First-principles data

* tetragonal intermetallic Ni11Ir in P4/mmm: r2SCAN bulk modulus 226 GPa
* Zr5O2N4I4 in P-3m1: r2SCAN+rVV10 bulk modulus 58 GPa
* rhombohedral ordered AlSb0.5As0.5 in R3m: r2SCAN+rVV10 bulk modulus 65 GPa
* tetragonal intermetallic MnIr in P4/mmm: PBEsol bulk modulus 271 GPa
* Ti2Mn3Fe in P63/mmc: r2SCAN bulk modulus 124 GPa
* hexagonal iron germanide (Fe3Ge) in P6_3/mmc: r2SCAN bulk modulus 158 GPa
* Hf3GeSi in Cmmm: r2SCAN bulk modulus 146 GPa
* tetragonal manganese germanide (Mn4Ge) in I4/m: r2SCAN bulk modulus 85 GPa
* majindeite (Mg2Mo3O8): r2SCAN+U bulk modulus 179 GPa
* tetragonal B4 Fe4 H2 Y3 in I4/mmm: r2SCAN bulk modulus 131 GPa
* orthorhombic intermetallic Zr4PtGa3 in Imm2: r2SCAN bulk modulus 134 GPa
* rhombohedral intermetallic Co3Ni4Cu in R-3m: r2SCAN bulk modulus 210 GPa
* VSi2P4 in R3m: r2SCAN bulk modulus 39 GPa
* tetragonal cobalt manganese nitride (CoMnN) in P4/mmm: r2SCAN bulk modulus 162 GPa
* BaPtI4 in I4/mcm: r2SCAN bulk modulus 24 GPa
* monoclinic sodium nickel oxide (Na3Ni2O6) in C2/m: r2SCAN bulk modulus 111 GPa
* cubic intermetallic TiV6Ga in F4_132: r2SCAN bulk modulus 109 GPa
* hexagonal barium silver antimonide (BaAgSb) in P-62m: r2SCAN+rVV10 bulk modulus 44 GPa
* tetragonal At1 Cr1 Te1 in I4_1md: r2SCAN+rVV10 bulk modulus 31 GPa
* rhombohedral Sb2Te3 in R-3m: r2SCAN+rVV10 bulk modulus 31 GPa [measured: bulk modulus = 44.8 GPa (single crystal)]
* orthorhombic B2 Be1 C2 in Pmmn: r2SCAN bulk modulus 202 GPa
* monoclinic magnesium molybdenum oxide (MgMo4O8) in C2: r2SCAN+U bulk modulus 111 GPa
* rhombohedral sulphur (S) in R-3: r2SCAN+D4 bulk modulus 15 GPa [measured: S (orthorhombic, Fddd): bulk modulus = 7.7 GPa]
* tetragonal intermetallic Th2Pt2Cd in P4/mbm: r2SCAN bulk modulus 120 GPa